## CaMgSnO4 (Imma, #74)
r2SCAN meta-GGA results
frequency of the highest polar LO mode: 701 cm⁻¹

## Mg2MnTaO6 (P1, #1)
r²SCAN+U and HSE06 results
frequency of the highest polar LO mode: 806 cm⁻¹

## LaVN3 (P1, #1)
r2SCAN meta-GGA results
frequency of the highest polar LO mode: 957 cm⁻¹

## K3AuO (Pm-3m, #221)
r²SCAN and r²SCAN+rVV10 results
frequency of the highest polar LO mode: 317 cm⁻¹

## YAgMgF6 (P4_2nm, #102)
r2SCAN meta-GGA results
frequency of the highest polar LO mode: 545 cm⁻¹

## YMoO4 (C2/c)
PBEsol+U results
frequency of the highest polar LO mode: 819 cm⁻¹

## Mg2Al2Se5 (P-3m1, #164)
r²SCAN and r²SCAN+rVV10 results
frequency of the highest polar LO mode: 480 cm⁻¹

## zinc-blende MnS
r²SCAN and HSE06 results
frequency of the highest polar LO mode: 349 cm⁻¹

## SnTe2Se6 (C2/m, #12)
r²SCAN and r²SCAN+rVV10 results
frequency of the highest polar LO mode: 242 cm⁻¹

## Rb3Ta(O2)4 (I-42m, #121)
r2SCAN meta-GGA results
frequency of the highest polar LO mode: 885 cm⁻¹

## Ba5SrTe6 (C2/m)
r²SCAN and r²SCAN+rVV10 results
frequency of the highest polar LO mode: 145 cm⁻¹

## ScV3O9 (C2/c)
r2SCAN meta-GGA results
frequency of the highest polar LO mode: 1045 cm⁻¹

## CaGe(BO3)2 (R-3, #148)
r2SCAN meta-GGA results
frequency of the highest polar LO mode: 1413 cm⁻¹

## half-Heusler LaPdBi
r²SCAN and r²SCAN+rVV10 results
frequency of the highest polar LO mode: 138 cm⁻¹

## K6CoSe4 (P6_3mc, #186)
r²SCAN+rVV10 and HSE06 results
frequency of the highest polar LO mode: 217 cm⁻¹

## AgAlP2Se6 (C2, #5)
r²SCAN and r²SCAN+rVV10 results
frequency of the highest polar LO mode: 481 cm⁻¹